{"compound": "HfZrO4", "space_group": "Pc", "system": "Al on Zr's site next to Ga on Hf's site, an ordered alloy", "method": "hybrid DFT (HSE06)", "remark": "the host may rearrange around Al_Zr–Ga_Hf(0)", "complex binding energy (neutral defects, positive if bound) [eV]": 1.05}
{"compound": "α-aluminum(III) oxide", "system": "complex formed by a gallium dopant on an aluminum site and an oxygen interstitial", "method": "DFT (r2SCAN)", "remark": "some electrons of Ga_Al–O_i(-4) may be the host's own; Ga_Al–O_i(-4) may not be converged; some electrons of Ga_Al(-2) may be the host's own", "complex binding energy (Ga(Al)^{2-} + O(i)^{2-} -> (Ga(Al)-O(i))^{4-}, positive if bound) [eV]": 0.06}
{"compound": "4H-carborundum", "system": "complex formed by a chlorine dopant on a carbon site and a phosphorus dopant on a silicon site", "method": "hybrid DFT (HSE06)", "complex binding energy (Fermi level in the middle of the gap, positive if bound) [eV]": 0.19, "complex binding energy (Fermi level at the conduction band minimum, positive if bound) [eV]": 1.57, "complex binding energy (neutral defects, positive if bound) [eV]": 1.88}
{"compound": "α-gallium mononitride", "system": "complex formed by an oxygen dopant on a nitrogen site and a nitrogen interstitial", "method": "hybrid DFT (HSE06)", "remark": "the host may rearrange around O_N–N_i(+1)", "complex binding energy (Fermi level at the valence band maximum, positive if bound) [eV]": -2.16}
{"compound": "baddeleyite (zirconium(IV) oxide)", "system": "complex formed by a calcium dopant on a zirconium site and a chlorine dopant on an oxygen site", "method": "hybrid DFT (HSE06)", "remark": "the host may rearrange around Ca_Zr–Cl_O(+2); a lower state of Ca_Zr–Cl_O(+2) may be missing; the host may rearrange around Ca_Zr(0)", "complex binding energy (Ca(Zr)^{0} + Cl(O)^{2+} -> (Ca(Zr)-Cl(O))^{2+}, positive if bound) [eV]": 1.09}
{"compound": "tetragonal rutile tin(IV) oxide", "system": "complex formed by a nitrogen dopant on an oxygen site and a zinc dopant on a tin site", "method": "PBE0", "complex binding energy (N(O)^{2+} + Zn(Sn)^{0} -> (N(O)-Zn(Sn))^{2+}, positive if bound) [eV]": 5.33, "complex binding energy (N(O)^{0} + Zn(Sn)^{0} -> (N(O)-Zn(Sn))^{0}, positive if bound) [eV]": 2.24, "complex binding energy (N(O)^{0} + Zn(Sn)^{2-} -> (N(O)-Zn(Sn))^{2-}, positive if bound) [eV]": 0.00}
{"compound": "sinoite (disilicon dinitride oxide)", "system": "complex formed by a fluorine dopant on an oxygen site and an oxygen-on-nitrogen antisite defect", "method": "hybrid DFT (HSE06)", "remark": "the host may rearrange around F_O(0)", "complex binding energy (neutral defects, positive if bound) [eV]": 3.41}
{"compound": "zinc blende gallium monoarsenide", "space_group": "F-43m, cubic", "system": "complex formed by a magnesium dopant on a gallium site and a vacancy on the arsenic sublattice", "method": "hybrid DFT (HSE06)", "remark": "v_As can rearrange into a lower defect", "complex binding energy (Mg(Ga)^{-} + V(As)^{3+} -> (Mg(Ga)-V(As))^{2+}, positive if bound) [eV]": 1.11, "complex binding energy (Mg(Ga)^{-} + V(As)^{+} -> (Mg(Ga)-V(As))^{0}, positive if bound) [eV]": 0.91, "complex binding energy (Mg(Ga)^{-} + V(As)^{0} -> (Mg(Ga)-V(As))^{-}, positive if bound) [eV]": 0.82, "complex binding energy (Mg(Ga)^{-} + V(As)^{-} -> (Mg(Ga)-V(As))^{2-}, positive if bound) [eV]": 0.36}
{"compound": "beta-trisilicon tetranitride", "space_group": "P63/m, hexagonal", "system": "complex formed by a carbon dopant on a silicon site and the hydrogen interstitial", "method": "hybrid DFT (HSE06)", "complex binding energy (Fermi level at the valence band maximum, positive if bound) [eV]": 0.55, "complex binding energy (Fermi level in the middle of the gap, positive if bound) [eV]": 1.00, "complex binding energy (neutral defects, positive if bound) [eV]": 1.99}
{"compound": "monoclinic hafnium(IV) oxide", "system": "complex formed by an oxygen interstitial and an oxygen interstitial", "method": "hybrid DFT (HSE06)", "remark": "O_i–O_i(-4) may not be converged", "complex binding energy (Fermi level in the middle of the gap, positive if bound) [eV]": -0.47, "complex binding energy (Fermi level at the conduction band minimum, positive if bound) [eV]": -0.47}
{"compound": "diamond cubic elemental silicon", "system": "complex formed by bismuth at a substitutional site and the hydrogen interstitial", "method": "hybrid DFT (HSE06)", "complex binding energy (Bi(Si)^{+} + H(i)^{-} -> (Bi(Si)-H(i))^{0}, positive if bound) [eV]": 1.28}
{"compound": "tetragonal zirconium(IV) silicate", "space_group": "I41/amd, tetragonal", "system": "oxygen divacancy", "method": "hybrid DFT (HSE06)", "complex binding energy (Fermi level at the valence band maximum, positive if bound) [eV]": 0.98, "complex binding energy (Fermi level in the middle of the gap, positive if bound) [eV]": 0.98, "complex binding energy (Fermi level at the host's own trapped electron's level, positive if bound) [eV]": -0.21, "complex binding energy (neutral defects, positive if bound) [eV]": 0.35}